Computed values

TmNaS2O8 (space group P21/m) | PBEsol | magnetization M 0.17 μ_B/atom
Zn3Ni2Hf2 (space group C2/m), (100) slab, 8.2 Å thick | LDA | work function φ 4.09 eV
InLa7 (space group Fm-3m), Pb substituting for In (PbIn), substituted fraction x = 1/4 | PBEsol | density of states within about 0.4 eV of the Fermi energy 1.397 states/eV per atom
AlPdCoSc (space group F-43m), (110) slab, 4.3 Å thick | mBEEF (remark: doubtful) | work function φ 3.66 eV